DFT results

formula, space group, case, theory, remark, result
Ni in place of one Rh atom 2.2 Å below the stepped Rh(211) surface, -, -, rev-vdW-DF2, -, height of Ni above the clean surface's top atoms -2.29 Å; displacement of Ni from the lattice site 0.05 Å; distance from Ni to the nearest Rh 2.59 Å; Bader charge of Ni 0.20 e; largest displacement of a host atom 0.07 Å
gas-phase reaction CH3CH2NHCH3 → CH3NHCH2 + CH3, -, -, a collision-limit estimate on ωB97M(2)//PBE0-D3(BJ) with Lindemann falloff, not checked against measurements, "log10 of an upper bound on the rate constant in s⁻¹ (300 °C, in 100 Pa of N2) -12.6"
hydroxylated α-Al2O3(0001) (15.3 bridging OH/nm²), -, "band of the O-H stretch of weakly hydrogen-bonded OH bonded to two Al (one mode per cell) at the reacting site after the step O-H* + O-HfCl3* → (O)2HfCl2* + HCl (earlier: HfCl4 binds at O-H and loses Cl as HCl), lateral cell size 1.4 nm²", PBEsol, the product may have lower forms, mean length of the stretching bonds 0.986 Å
gas-phase dissociative ionization e⁻ + SH(NEt2) → S(NEt2)⁺ + H + 2 e⁻, -, -, B2GP-PLYP-D3(BJ)//ωB97X-D3(BJ), not checked against measurements, thermochemical threshold energy at 0 K 10.20 eV
beta-trisilicon tetranitride, P6_3/m, "defect pair of the nitrogen vacancy and a germanium-on-silicon substitution, N sublattice position coordinated by 3 Si atoms, mean separation 1.74 Å, total spin magnetization 1 μB (charge state -2), 0 μB (charge state -3), metastable state of the -2 defect", r2SCAN, it has rearranged away from the named sites; this method missed its lab check, transition level above valence band (-2/-3) 3.51 eV; transition level below conduction band (-2/-3) 1.48 eV
w-AlN:Nd with Nd at 8.33% of cation sites, -, "zero external stress, single Al44Nd4N48 SQS cell, lowest-lying free (unconstrained) switching path found, 48-f.u. cell", r2SCAN+rVV10, 4f levels left out, volume per cation site (at the transition state) 22.60 Å³; c/a ratio (at the transition state) 1.632; calculated band gap (at the transition state) 3.6 eV
amorphous In-Zn-O with In:Zn = 1:3, -, "In atom (bonded to 5 O; 2.57 Å from the defect) at interstitial H (charge -1; as a hydroxyl; nearest metals Zn at 2.4 Å, Zn at 2.4 Å, In at 2.5 Å, In at 2.6 Å and Zn at 3.4 Å)", HSE06 on r2SCAN geometries, "such values missed their lab check, which had only other elements; a learned potential made the glass; it may ionize in a larger cell; metals trap two of the electrons, and in HSE06 such forms are almost never as stable as charge +1", quadrupole coupling C_Q of ¹¹⁵In 289 MHz
the Σ73 (981)[-111] symmetric tilt grain boundary in bcc Mo, -, -, RPBE, the same calculation in r2SCAN missed its lab check, grain boundary energy 1.342 J/m²
gaseous InCl2, -, name: indium dichloride, CCSD(T)//ωB97X-D3(BJ), not checked against measurements, vertical ionization energy 9.09 eV; adiabatic ionization energy 8.12 eV; vertical electron affinity 2.78 eV; adiabatic electron affinity 3.36 eV; anion vertical detachment energy 3.82 eV
"the aqueous conversion of [VOF2(H2O)3] (distorted octahedral, doublet) to [VOF2(H2O)2] (trigonal bipyramidal, doublet)", -, balanced by liquid water, r2SCAN-D4/SMD//B3LYP-D4 with no outer waters, not checked against measurements, standard Gibbs energy change at 25 °C -7.6 kJ/mol
"hydrogen-occupied oxygen vacancy (one H) in a-In-Ga-Zn-O, metal atomic ratio In:Ga:Zn = 2:1:2", -, "q = 0, H–Zn = 1.69 Å, H–In = 1.84 Å, nearest O at 2.78 Å from H", r2SCAN, a learned potential made the glass, Bader charge of H -0.39 e
amorphous InGaZnO4, -, "O atom (bonded to 1 Ga and 3 Zn; 3.41 Å from the defect) at interstitial H (charge +1; as a hydroxyl; nearest metals Zn at 2.3 Å, Ga at 2.4 Å, Zn at 2.8 Å, In at 3.0 Å and Ga at 3.1 Å)", r2SCAN, such values missed their lab check; a learned potential made the glass; the structure isn't a minimum in HSE06; includes a lasting rearrangement of the glass, quadrupole coupling C_Q of ¹⁷O 2.81 MHz; field-gradient asymmetry η 0.53
Li4RhH4, I4/m, r2SCAN structure, HSE06, -, mean Fermi velocity 7.53 ×10⁵ m/s
As2Se3, C2/m, "Sn on Se's site, on the 4i site with 3 As neighbours at a mean 2.64 Å", DD-RSH-CAM, -, "distance from the Sn atom to its nearest neighbour, As (charge 0) 2.75 Å; displacement of the Sn atom from the lattice site (charge 0) 0.25 Å; distance from the Sn atom to its nearest neighbour, As (charge -2) 2.71 Å; displacement of the Sn atom from the lattice site (charge -2) 0.23 Å"
"the aqueous oxidation of the Si-Si bond of Si(OH)F-Si on an edge of a ten-atom cage cut from silicon and capped with H, as on a (100) face (a cluster model of silicon) by H2O2", -, "3 further explicit waters, etchant at 1 mol/L, multistep oxidation", ωB97M-V/SMD//B3LYP-D4, this method missed its lab check, "Gibbs energy barrier at 25 °C (largest rise from the reactants or any minimum reached first) 69.1 kJ/mol; log10 of the Eyring rate per bond in s⁻¹ (25 °C, 1 mol/L of etchant) 0.7; log10 of the second-order Eyring rate constant per bond in L mol⁻¹ s⁻¹ (25 °C, dilute limit) 0.7"
"O-precovered Ru(0001) (0.25 ML, hcp sites, 2×2)", -, "I atom (bonded to Hf, and to 3 Ru of the surface; one of 2 alike) of intact adsorbed HfI4, adsorbate coverage of 0.99 per nm²", r2SCAN ΔSCF on r2SCAN+rVV10 geometries, "its lab check passed, but had no case like this; partly dissociated, with a bond stretched by over 18%; a bond of the surface opens", "core-level I 3d5/2 binding energy (from the Fermi level, calibrated to one measured line) 620.01 eV"
vacancy of O at the head-to-tail 90° domain wall on (101) in tetragonal PbTiO3, -, "defect of charge +2 located at (0.5, 0, 0.5) in the paraelectric parent cell, one per 89 Å² of wall area", HSE06 on r2SCAN+rVV10 geometries, "not checked against measurements; the periodic cell distorts the wall's potential step; uncorrected for its images' field, which can attract the wall", binding energy to the wall (positive if they attract) 0.323 eV; size of its energy difference between the two domains 0.008 eV
"hydroxylated m-ZrO2(-111), bridging OH coverage 4.5 nm⁻²", -, "reaction O-[C6H11]* + Ru(EtCp)2 → O-Ru(EtCp)* + [C6H11]EtCp* (Ru(EtCp)2 = bis(ethylcyclopentadienyl)ruthenium) at a full inhibitor layer of 3-hexyne (bound by hexyne + H* → C6H11*; 3.0 per nm²), surface cell area 1.33 nm², p = 10 Pa", transition-state theory on r2SCAN+rVV10, "not checked against measurements; from a constrained structure, not a true saddle; the final products' energy is unknown; with estimated vibrations", "log10 of the net rate per site in s⁻¹, ignoring competing reactions (150 °C) -91.4; log10 of the net rate per site in s⁻¹, ignoring competing reactions (250 °C) -74.3; log10 of the net rate per site in s⁻¹, ignoring competing reactions (350 °C) -62.7"
amorphous In-Ga oxide (In:Ga = 1:1), -, "Ga atom (bonded to 4 O at 1.82 to 1.89 Å) (the higher in coupling of 2 such), defect-free, quenched sample 1", r2SCAN with semicore states, such values missed their lab check; a learned potential made the glass, quadrupole coupling C_Q of ⁷¹Ga 14.6 MHz
α-cristobalite SiO2(101) at a single-silanol coverage of 4.9 groups/nm², -, "etch step (*O)3Si(NH2) + H2O(g) → (*O)2Si(NH2)(OH) + *OH (H2O breaking the Si-O back bond), periodic slab with a lateral area of 1.63 nm²", r2SCAN+rVV10, -, length of the new Si-O bond in the product 1.61 Å; length of the new O-H bond in the product 0.97 Å
the aqueous cleavage of the Si-Si bond of SiH2(OH)-SiF3 (a cluster model of silicon) by water, -, "3 further explicit waters, in pure water, associative path", DLPNO-CCSD(T)/CBS//B3LYP-D4 plus ωB97M-V/SMD solvation, this method missed its lab check; the change with temperature is unreliable, "log10 of the Eyring rate per bond in s⁻¹ (80 °C, in pure water) 1.4; log10 of the Eyring rate per bond in s⁻¹ (160 °C, in pure water) 2.0"
tantalum disilicide, P6_222, cobalt-on-silicon substitution, PBEsol + defect scattering theory, not checked against measurements; it's magnetic in only some functionals, residual resistivity in the dilute limit (averaged over directions) 73.0 μΩ cm per at.%
gaseous InCpMe, -, name: (cyclopentadienyl)(methyl)indium, PBE0-D3(BJ)//ωB97X-D3(BJ), not checked against measurements, vertical ionization energy 6.53 eV; adiabatic ionization energy 5.83 eV; vertical electron affinity 0.93 eV; adiabatic electron affinity (the anion is rearranged) 1.72 eV; anion vertical detachment energy (the anion is rearranged) 2.31 eV
gaseous tris(tert-butyl)gallium (Ga(tBu)3), -, "C atom (bonded to 3 H and C; one of 9 alike), isolated gas-phase molecule", RPBE ΔSCF on r2SCAN+rVV10 geometries, "its lab check passed, but lacked some of these elements", "core-level C 1s binding energy (from the vacuum level, calibrated to one measured line) 289.94 eV; core-level C 1s binding-energy shift (relative to C bonded to 4 H in gaseous CH4) -0.90 eV"